Simulation summary

| Compound | Space group | System | Method | Result |
|---|---|---|---|---|
| Na₂Se₂ (sodium diselenide) | P6₃/mmc | point defect Vac_{Se}⁰, selenium chemical potential at its upper limit | r²SCAN+rVV10 | unrelaxed E_form 1.19 eV; change in net magnetisation 0.0 μ_B |
| 3R beta-copper(I) thiocyanate | R3m | point defect As_{S}, chemical potential limit: equilibrium with host decomposition phases | r²SCAN with HSE06 band edges | formation energy (EF = Eg/2) 0.87 eV |
| Pr2(HPO3)3·H2O | P21/c | interstitial O | r²SCAN with HSE06 band edges | number of unpaired electrons in the +1 charge state 1; number of unpaired electrons in the 0 charge state 0.00; number of unpaired electrons in the -1 charge state 1; number of unpaired electrons in the -2 charge state 0.00 |
| VOTe | Pmmn | - | r²SCAN+rVV10 | monolayer thickness between outermost atomic centers 5.74 Å; stacking period per layer in the parent crystal 9.14 Å; shortest interatomic distance between layers 4.19 Å |